DFT results

With DFT-r2SCAN, we obtain for ordered CuAl<sub>1.5</sub>Ga<sub>0.5</sub>O<sub>4</sub> (space group R-3m, No. 166) a spin polarisation of the electronic states near the Fermi level of -98.32 % and a largest on-site spin moment of 0.679 μ_B. Calculations on Rb2Na2Mg3ZnAs4 (space group Fmm2) with DFT-r2SCAN yield a formation energy from the elements of -0.72 eV atom⁻¹. Calculations on HfNi6Al (space group P4/mmm) with PET-OMat-S (machine-learned potential) yield a min. optical phonon freq. at Γ (imag. as negative) of 126.0 cm-1. With DFT (LDA), we obtain for ordered SnS<sub>0.25</sub>Se<sub>0.5</sub>Te<sub>0.25</sub> (space group P2/m, No. 10) an atomic volume of 26.3 Å³/atom.